DFT results

formula & method & extra volume due to the impurity atom [Å3] & residual energy after dopant removal [eV] & absolute value of the volume change that persists after the dopant is removed [Å3] \\
\hline
As_Si at the a-Ti₀.₅₀Si₀.₅₀/Si contact (plane 4, site 2, 4 Si neighbours, sample 11) & DFT (r2SCAN) & 1.95 & 0.00030 & 0.12 \\
Sb_Si at the a-Ti₀.₅₀Si₀.₅₀/Si contact (plane 4, site 1, 4 Si neighbours, sample 11) & DFT (r2SCAN) & 8.86 & 0.00071 & 0.20 \\